DFT results

EuGe2-type CaSi₂ / r2SCAN meta-GGA / B_0: 65 GPa
cubic HfRu₂Ge (#225) / PET-OMAD-S (machine-learned potential) / B_0: 223 GPa
rhombohedral YScIn₂N₄ (#166) / DFT (PBEsol) / B_0: 183 GPa
tetragonal AgAsN₂ (#122) / DFT (PBEsol) / B_0: 147 GPa